Simulation summary

compound  system  theory  remark  ΔETS relative to the clean surface (gas-phase reference for both) [eV]
reaction Ir(CH2CHCHCH2)(Cp)* → Ir(CH2CHCHCH2)* + (Cp)* on Ir(211) precovered with 1.6 (Cp) per nm²  surface cell area 1.82 nm²  r2SCAN+rVV10//rev-vdW-DF2  the same calculation in rev-vdW-DF2 missed its lab check on clean surfaces' barriers; the barrier may be too high, as the path starts above the reactants' lowest state; the clean surface was searched harder than the layer; DFT didn't follow the whole path; the clean surface's value is doubtful; it binds differently on the clean surface  2.32
reaction Rh(EtCp)(chd)* + O* → Rh(chd)* + cyclo[C(CH2CH3)(O)CHCHCHCH]* on Rh(211) precovered with 7.9 O per nm²  1.78 nm² cell, chd: 1,3-cyclohexadiene  rev-vdW-DF2  this method missed its lab check on clean surfaces' barriers; the surface itself rearranges; the layer rearranges into a higher form than its reference, and a lower one may exist; DFT didn't follow the whole path; the clean surface's cell may differ in width; the clean surface's value is doubtful; it binds differently on the clean surface  2.16
dissociation of adsorbed SiH₂I₂ into adsorbed SiHI₂ and H on the Cl-covered, Si-terminated Mo₃Si(110) surface (8.9 Cl nm⁻²)  surface cell area 1.35 nm²  rev-vdW-DF2  this method missed its lab check on clean surfaces' barriers; the barrier may be too high, as the path starts above the reactants' lowest state; the surface itself rearranges; the layer rearranges into a higher form than its reference, and a lower one may exist; it binds differently on the clean surface  3.83
MoF₅* dissociation into MoF₄* and F* on the Si-terminated (112) surface of tetragonal MoSi₂ with 6.5 preadsorbed Cl atoms per nm²  surface cell area 1.24 nm²  r2SCAN+rVV10//rev-vdW-DF2  the same calculation in rev-vdW-DF2 missed its lab check on clean surfaces' barriers; the surface itself rearranges; the layer rearranges into a higher form than its reference, and a lower one may exist; may include a further rebuilding of the surface; it binds differently on the clean surface  2.05
reaction Ru(Me-amd)2(CO)2* → Ru(CH3NC(CH3)NCH2)(Me-amd)(CO)2* + H* on Ru(0001) precovered with 7.5 O per nm²  1.59 nm² cell, Me-amd: N,N'-dimethylacetamidinate  rev-vdW-DF2  this method missed its lab check on clean surfaces' barriers; the clean surface was searched harder than the layer  1.26
elementary step MoCl₄* → MoCl₃* + Cl* on CO-covered Mo(110) with 10.7 preadsorbed CO per nm²  surface cell area 1.12 nm²  RPBE//rev-vdW-DF2  the saddle has no imaginary mode on a rigid slab; it binds differently on the clean surface  6.51
the reaction SiH3N(CH3)2* → SiH2N(CH3)2* + H* on Ni/Si-terminated NiSi(111) precovered with 1.9 acac per nm²  1.54 nm² cell, acac: acetylacetonate  r2SCAN+rVV10//rev-vdW-DF2  the same calculation in rev-vdW-DF2 missed its lab check on clean surfaces' barriers; the saddle has no imaginary mode on a rigid slab; it binds differently on the clean surface; the clean surface's cell may differ in width; the clean surface's value is doubtful  1.04
reaction Al(CH₃)₂Cl* → Al(CH₃)₂* + Cl* on Al-terminated Al₃Ta(110) precovered with 8.6 Cl per nm²  surface cell area 1.4 nm²  optB88-vdW//rev-vdW-DF2  the same calculation in rev-vdW-DF2 missed its lab check on clean surfaces' barriers; the layer has a lower arrangement that the search missed; the surface itself rearranges; the layer rearranges into a higher form than its reference, and a lower one may exist; may include a further rebuilding of the surface; the clean surface was searched harder than the layer; the clean surface's value is doubtful  2.44
reaction Ru(dmbd)(CO)3* → Ru(CH3C(CH2)C(CH2)CH2)(CO)3* + H* on Al-terminated RuAl(100) precovered with 1.9 CH3CH(CH2)CH3 per nm²  1.61 nm² cell, dmbd: 2,3-dimethylbutadiene  rev-vdW-DF2  this method missed its lab check on clean surfaces' barriers; DFT didn't follow the whole path; it binds differently on the clean surface  0.32
reaction Co(iPr-amd)2* → Co(CH3CH(CH2)NC(CH3)NCH(CH3)CH3)(iPr-amd)* + H* on Co/Si-terminated CoSi(100) precovered with 10.2 H per nm²  1.56 nm² cell, iPr-amd: N,N'-diisopropylacetamidinate  RPBE//rev-vdW-DF2  the clean surface was searched harder than the layer; may be bound too weakly, as this method favours another spin  2.64
reaction SiI* + H* → HI* + Si* on Si-terminated TaSi2(10-12) precovered with 7.9 Si per nm²  surface cell area 1.53 nm²  RPBE//rev-vdW-DF2  the clean surface's value is doubtful  0.15
the reaction SiH4* → SiH3* + H* on Si-terminated PtSi(011) (axes b < a < c) precovered with 5.7 F per nm²  1.58 nm² cell  r2SCAN+rVV10//rev-vdW-DF2  the same calculation in rev-vdW-DF2 missed its lab check on clean surfaces' barriers; the layer has a lower arrangement that the search missed; the surface itself rearranges; counts from the reactant's rearranged layer; it binds differently on the clean surface  0.15
the reaction Al(CH3CH(CH2)CH3)3* → Al(CH3CH(CH2)CH3)2* + CH3CH(CH2)CH3* on Al/Ni-terminated NiAl(110) precovered with 1.8 dmap per nm²  1.64 nm² cell, dmap: 1-dimethylamino-2-propoxide  optB88-vdW//rev-vdW-DF2  the same calculation in rev-vdW-DF2 missed its lab check on clean surfaces' barriers; the layer rearranges into a higher form than its reference, and a lower one may exist; the search may have missed a lower arrangement of the layer; it binds differently on the clean surface  0.82
WCl₄–Cl bond-breaking step WCl₅* → WCl₄* + Cl* on Si-terminated t-WSi₂(112) with 4.8 CH₃ nm⁻² preadsorbed  surface cell area 1.24 nm²  RPBE//rev-vdW-DF2  the surface itself rearranges; the layer rearranges into a higher form than its reference, and a lower one may exist; getting through the layer probably has a higher barrier; it binds differently on the clean surface  3.86
reaction Cu(P(CH3)3)(acac)* → Cu(CH3C(O)CHC(CH2)O)(P(CH3)3)* + H* on Al-terminated θ-CuAl2(001) precovered with 1.6 acac per nm²  1.83 nm² cell, acac: acetylacetonate  rev-vdW-DF2  this method missed its lab check on clean surfaces' barriers; the surface itself rearranges  -0.07
SiH₃CH₃* → CH₃* + SiH₃* on silicon-terminated C54-TiSi₂(111) with 5.9 preadsorbed I/nm²  surface cell area 1.36 nm²  optB88-vdW//rev-vdW-DF2  the same calculation in rev-vdW-DF2 missed its lab check on clean surfaces' barriers; the layer has a lower arrangement that the search missed; DFT didn't follow the whole path; it binds differently on the clean surface  0.91